DFT results

Formula	System	Functional	Remark	Δ(E_vac − E_VBM) relative to the bare film (bulk VBM, mean of the two faces) [eV]
freestanding Hf₀.₅Zr₀.₅O₂ membrane with (1̄11) faces and 6 cation layers, derived from the monoclinic P21/c polymorph	alternating Hf/Zr layers, coverage of 2 H₂O per 44 Å² surface cell on each side	one-shot HSE06 on r²SCAN+rVV10 orbitals and geometries	not checked against measurements; sensitive to the arrangement of H	-0.63
freestanding (011)-oriented ZrO₂ thin film 12 cation layers thick, cut from the ferroelectric orthorhombic Pca2_1 phase	c as the polar axis, uptake of 3 H₂O per surface plus transfer of 1 H⁺ from the positive to the negative surface, cell area 38 Å²	r²SCAN+rVV10	not checked against measurements; the bare film is only metastable; some molecules are loosely bound and turn easily; sensitive to the arrangement of H	-0.12